crystal & symmetry & method & atomic volume [Å³/atom] \\
\hline
Zr$_{2}$AlC & R3m & DFT-HSE06 & 17.2 \\